We ran GGA-PBEsol on Y$_6$Tl$_2$SiC in No. 225 (remark: doubtful: the cell and its end members may not have kept one structure) and found that its formation energy referenced to the Pm-3m phases of Y$_3$TlC and Y$_3$TlSi is 2.699 meV per atom.